DFT results

| crystal | space group | theory | density of electronic states g(E) within roughly 0.4 eV on either side of the Fermi level [states/eV per atom] |
|---|---|---|---|
| NbAu2 | P6/mmm | OFR2 | 0.379 |